hexagonal Laves phase WBe2, (10-10) surface plane, top layer half a layer of Be, then 2 Be and W2Be; DFT-r2SCAN; surface energy 3.5 J/m²
Cd8Te7Se [F-43m, no. 216], Te_{Se} defect, defect formation energy minimized over growth conditions; r²SCAN+rVV10 with HSE06 band edges (remark: Its formation energy is below zero at every Fermi level, so either the crystal takes up this defect in bulk, or a competing phase that would limit it isn't listed); formation energy with Fermi level in mid gap -0.13 eV
LaMn7O12 [Im-3, no. 204], (100) surface plane, top layer 2 O, then 2 O and 4 Mn; DFT-r2SCAN; work function 5.5 eV
InP1−xSbx (x = 0.889) [F-43m, no. 216], random solid solution; DFT-HSE06; calculated band gap with spin-orbit coupling 0.17 eV; calculated gap bowing 1.05 eV
ThRhSn [P-62m, no. 189], (10-10) surface plane, top layer half a layer of ThRhSn, then Sn; DFT-r2SCAN; tensile surface stress averaged over directions 1.6 N/m
TlDySe2 [R-3m, no. 166], Zr_{Dy} defect; r²SCAN+rVV10 with HSE06 band edges; emission width at 300 K (hole capture at charge 0) 0.27 eV
CuPt-ordered In2AsP, v_{P} defect, defect formation energy minimized over growth conditions; r²SCAN+rVV10 with HSE06 band edges; formation energy with Fermi level at valence band top (charge +1) 1.41 eV; formation energy with Fermi level at valence band top (charge 0) 1.95 eV; formation energy with Fermi level at valence band top (charge -1) 2.58 eV; formation energy with Fermi level at valence band top (charge -2) 3.73 eV; formation energy with Fermi level at valence band top (charge -3) 4.96 eV
CePu2I6 [C2/m, no. 12]; r²SCAN+rVV10; layer work function 3.94 eV; layer net moment 14 μB per formula unit; layer thickness between outermost nuclei 4.52 Å; layer spacing in the crystal 7.48 Å; shortest contact between layers 4.19 Å
rutile GeO2 [P4_2/mnm, no. 136], v_{O}-v_{O} pair; DFT-HSE06; binding energy (positive if they attract) (v_O(0) + v_O(+2) → v_O–v_O(+2)) 1.92 eV; binding energy (positive if they attract) (v_O(0) + v_O(+1) → v_O–v_O(+1)) 1.70 eV; binding energy (positive if they attract) (v_O(0) + v_O(0) → v_O–v_O(0)) 1.19 eV
Ca4LaO(BO3)3 [Cm, no. 8], F_{O} defect, Wyckoff site 2a, x = 0.17, y = 0, z = 0.08; DFT-HSE06; transition level above valence band (+1/0) 5.26 eV; transition level below conduction band (+1/0) 0.80 eV; transition level above valence band (0/-1) 5.47 eV; transition level below conduction band (0/-1) 0.59 eV
Rb2SrThS4 [P2/m, no. 10], v_{Th} defect, defect formation energy minimized over growth conditions; r²SCAN+rVV10 with HSE06 band edges (remark: further charges may be stable); formation energy with Fermi level at valence band top (charge -2) 6.51 eV; formation energy with Fermi level at valence band top (charge -3) 7.94 eV; formation energy with Fermi level at valence band top (charge -4) 10.47 eV
Ba2CaBi2 [Cmc2_1, no. 36], v_{Ca} defect; r²SCAN+rVV10 with HSE06 band edges; transition level above valence band (-1/-2) 0.51 eV; transition level below conduction band (-1/-2) 0.85 eV